First-principles data

orthorhombic SrSn(010)/tetragonal Li2CN2(101) was studied in r2SCAN+rVV10 (remark: this method failed a lab check: work of separation), where its ideal work of separation equals 0.408 J m-2.
Within r2SCAN+rVV10, P63/mmc Zn(0001) on Fm-3m Na2S(110), fit 2 (remark: this method failed a lab check: work of separation) is found to have an ideal work of separation of 0.651 J m-2.
Imm2 Cu2GeTe3(010) on Fm-3m PbSe(100), fit 3 was studied in r2SCAN+rVV10 (remark: this method failed a lab check: work of separation), where its ideal work of separation equals 0.339 J m-2.
Within r2SCAN+rVV10, monoclinic Lu2Si2O7(110)/cubic Ar(111) is found to have an ideal work of separation of 0.125 J m-2, a shortest nearest-neighbor distance across the interface of 3.08 Å and an interfacial dipole shift of 0.213 eV.
RuAl(110) on AlF3(10−10) (rhombohedral trifluoride structure) was studied in r2SCAN+rVV10 (remark: this method failed a lab check: a work of adhesion's change between two substrates), where its ideal work of separation equals 0.840 J m-2, its metal–substrate work of adhesion W_a (not exceeding 2σ_metal) equals 0.842 J m-2 and its contact angle (CA) equals 134 deg.
rhombohedral B13C2(0001)/hexagonal La(0001), lattice match 2 was studied in r2SCAN+rVV10, where its ideal work of separation equals 4.01 J m-2, its shortest nearest-neighbor distance across the interface equals 2.52 Å and its junction contact potential equals 1.78 eV.
cubic RuAl(100)/cubic ZnSe2(100) was studied in r2SCAN+rVV10 (remark: this method failed a lab check: work of separation), where its ideal work of separation equals 3.44 J m-2.
cubic BaSnO3(110)/TiO2(110) [P4_2/mnm], lattice match 2 was studied in r2SCAN+rVV10, where its ideal work of separation equals 0.949 J m-2, its shortest nearest-neighbor distance across the interface equals 1.83 Å and its interfacial dipole shift equals -1.60 eV.
cubic SrO(100)/rhombohedral Ga2O3(0001), lattice match 2 was studied in r2SCAN+rVV10, where its ideal work of separation equals 1.57 J m-2, its shortest nearest-neighbor distance across the interface equals 1.86 Å and its interfacial dipole shift equals -1.22 eV.
Within r2SCAN+rVV10, tetragonal Sn(101)/cubic NiSi2(111), lattice match 2 is found to have an ideal work of separation of 1.37 J m-2, a shortest nearest-neighbor distance across the interface of 2.65 Å and a junction contact potential of -0.171 eV.
cubic Na(100)/cubic ScPd3(100) was studied in r2SCAN+rVV10, where its ideal work of separation equals 1.51 J m-2, its shortest nearest-neighbor distance across the interface equals 2.72 Å and its junction contact potential equals -2.10 eV.
Within r2SCAN+rVV10, rhombohedral TeO3(01-12)/tetragonal RbAlF4(001) is found to have an ideal work of separation of 0.207 J m-2, a shortest nearest-neighbor distance across the interface of 3.13 Å and an interfacial dipole shift of 1.88 eV.
orthorhombic BaCu2S2(101)/cubic SrF2(111) was studied in r2SCAN+rVV10, where its ideal work of separation equals 0.582 J m-2 and its shortest nearest-neighbor distance across the interface equals 2.76 Å.
Within r2SCAN+rVV10, cubic LaRh2(100)/hexagonal Hf(0001), lattice match 2 is found to have an ideal work of separation of 4.27 J m-2, a shortest nearest-neighbor distance across the interface of 2.51 Å and a junction contact potential of -0.611 eV.
Within r2SCAN+rVV10, tetragonal BaMoO4(101)/orthorhombic CdP2(100) is found to have an ideal work of separation of 0.420 J m-2, a shortest nearest-neighbor distance across the interface of 2.29 Å and an interfacial dipole shift of -1.75 eV.
cubic AlAs(110)/cubic BaSnO3(110), lattice match 4 was studied in r2SCAN+rVV10, where its ideal work of separation equals 1.96 J m-2, its shortest nearest-neighbor distance across the interface equals 1.74 Å and its interfacial dipole shift equals 0.572 eV.
Within r2SCAN+rVV10, cubic Al(100)/orthorhombic ZrSi(010) is found to have an ideal work of separation of 2.55 J m-2, a shortest nearest-neighbor distance across the interface of 2.45 Å and a junction contact potential of -0.178 eV.
Within r2SCAN+rVV10, R-3m RbLaSe2(10-11) on P-3m1 Pr2O3(0001), fit 3 is found to have an ideal work of separation of 0.695 J m-2, a shortest nearest-neighbor distance across the interface of 2.23 Å and an interfacial dipole shift of -0.298 eV.
F-43m SiC(110) on P-3m1 CaMg2N2(0001) was studied in r2SCAN+rVV10, where its ideal work of separation equals 2.20 J m-2, its shortest nearest-neighbor distance across the interface equals 1.79 Å and its interfacial dipole shift equals 3.09 eV.
Within r2SCAN+rVV10, orthorhombic Sc2S3(001)/hexagonal MoTe2(0001) is found to have an ideal work of separation of 0.362 J m-2, a shortest nearest-neighbor distance across the interface of 3.30 Å and an interfacial dipole shift of 0.386 eV.
Within r2SCAN+rVV10, cubic Fe3Si(110)/tetragonal AgInS2(110) (remark: this method failed a lab check: work of separation) is found to have an ideal work of separation of 1.84 J m-2.
orthorhombic Co2Si(001)/cubic HfO2(111) was studied in r2SCAN+rVV10 (remark: this method failed a lab check: work of separation), where its ideal work of separation equals 0.991 J m-2.
Within r2SCAN+rVV10, cubic Al(100)/tetragonal BiOCl(001) (remark: this method failed a lab check: work of separation) is found to have an ideal work of separation of 0.269 J m-2.
monoclinic Nb2O5(100)/orthorhombic BiNbO4(010) was studied in r2SCAN+rVV10, where its ideal work of separation equals 1.09 J m-2, its shortest nearest-neighbor distance across the interface equals 2.19 Å and its interfacial dipole shift equals 2.08 eV.
Within r2SCAN+rVV10, cubic TiRu(110)/cubic TbAs(100), lattice match 2 is found to have an ideal work of separation of 2.56 J m-2, a shortest nearest-neighbor distance across the interface of 2.52 Å and a junction contact potential of 0.740 eV.
Within r2SCAN+rVV10, cubic MgSe(100)/orthorhombic Sr2Si(010), lattice match 3 is found to have an ideal work of separation of 0.896 J m-2, a shortest nearest-neighbor distance across the interface of 2.54 Å and an interfacial dipole shift of 0.458 eV.
Within r2SCAN+rVV10, orthorhombic Cu2GeTe3(101)/orthorhombic Cu2MgSiSe4(110) (remark: this method failed a lab check: work of separation) is found to have an ideal work of separation of 0.412 J m-2.
tetragonal Ta5Si3(101)/hexagonal K3P(10-10) was studied in r2SCAN+rVV10 (remark: this method failed a lab check: work of separation), where its ideal work of separation equals 1.37 J m-2.
Within r2SCAN+rVV10, tetragonal ZnIn2Se4(100)/cubic Ge(100) is found to have an ideal work of separation of 1.09 J m-2, a shortest nearest-neighbor distance across the interface of 2.36 Å and an interfacial dipole shift of 0.852 eV.
Fm-3m LaS(100) on I41/amd ScVO4(110) was studied in r2SCAN+rVV10 (remark: this method failed a lab check: work of separation), where its ideal work of separation equals 1.40 J m-2.
R-3m KLuS2(10-14) on F-43m GaP(110) was studied in r2SCAN+rVV10, where its ideal work of separation equals 0.666 J m-2, its shortest nearest-neighbor distance across the interface equals 2.39 Å and its interfacial dipole shift equals -1.47 eV.
cubic V3Sb(100)/orthorhombic GeS(100), lattice match 2 was studied in r2SCAN+rVV10 (remark: this method failed a lab check: work of separation), where its ideal work of separation equals 2.24 J m-2.